r²SCAN predicts that tetragonal Li2In2SnSi in #122 has a formation energy of -0.25 eV per atom.
GGA-PBE gives monoclinic NbB4 in #12 a formation energy of -0.36 eV per atom.
r²SCAN gives hexagonal CuMn3Te3Br in #194 a formation energy of -0.49 eV per atom.
BEEF-vdW gives tetragonal Mg2ZnN2 in #139 a formation energy of -0.53 eV per atom.
r²SCAN+rVV10 gives tetragonal Sr2HgWO6 in #87 a formation energy of -2.42 eV per atom.
GGA-PBE gives hexagonal V5Ge3B in #193 a formation energy of -0.46 eV per atom.
HSEsol predicts that tetragonal CaCu4P2 in #136 has a formation energy of -0.54 eV per atom.
r²SCAN predicts that tetragonal EuRh4As3 in #123 has a formation energy of -0.77 eV per atom.
r²SCAN predicts that orthorhombic CuZn2AlTe4 in #31 has a formation energy of -0.49 eV per atom.
HSEsol gives monoclinic RbLiAl2Se4 in #9 a formation energy of -1.22 eV per atom.
GGA-PBE gives LiGdS2 in R-3m a formation energy of -1.85 eV per atom.
r²SCAN+rVV10 predicts that cubic LiGeCl3 in #198 has a formation energy of -1.35 eV per atom.
HSE predicts that rhombohedral lanthanum zinc titanate in #148 has a formation energy of -3.10 eV per atom.
r²SCAN+U gives monoclinic strontium manganate(VI) in #14 a formation energy of -2.02 eV per atom.
r²SCAN predicts that hexagonal Nb2Co3Si in #194 has a formation energy of -0.35 eV per atom.
HSEsol predicts that AgBr2 in P-1 has a formation energy of -0.28 eV per atom.
GGA-PBE gives monoclinic Li2BeGeO4 in #7 a formation energy of -2.18 eV per atom.
r²SCAN+rVV10 gives trigonal NiAs2O6 in #162 a formation energy of -1.38 eV per atom.
r²SCAN predicts that tetragonal Li2PbGeS4 in #121 has a formation energy of -0.95 eV per atom.
r²SCAN predicts that triclinic CsAg2ZrF8 in #2 has a formation energy of -2.73 eV per atom.
HSE predicts that triclinic RaOs2O6 in #2 has a formation energy of -1.44 eV per atom.
r²SCAN gives hexagonal NaCuNb2S4 in #186 a formation energy of -1.19 eV per atom.
r²SCAN gives tetragonal CoNiP in #129 a formation energy of -0.43 eV per atom.
r²SCAN+U gives monoclinic Ba3Ni2FeO8 in #11 a formation energy of -1.98 eV per atom.